DFT results

Crystal	Case	Method	Result
[WO₂(C₃H₂O₄)(OH)₂]²⁻(aq)	distorted octahedral, singlet, ligand bound by 2 carboxyl O; ligand, in any protonation state: malonate	ωB97M-V/SMD//B3LYP-D4 with no outer waters	IAO-derived charge on the tungsten atom 2.04 e; intrinsic atomic orbital charge on the malonate ligand -1.53 e; IAO atomic charge averaged over the oxo O atoms -0.77 e; mean IAO partial charge on the OH ligands -0.48 e; charge of the most positive hydrogen atom in the intrinsic atomic orbital basis 0.395 e
rutile MgF₂	H in an interstitial position (Hᵢ)	DFT-HSE06	d_NN(H–F) at q = +1 1.11 Å; d_NN(H–Mg) at q = -1 1.98 Å